Computed values

tetragonal HgLa4SrSe8 (I-4, no. 82) | PET-MAD-S 1.6 (machine-learned potential) | volume: 27 Å³ per atom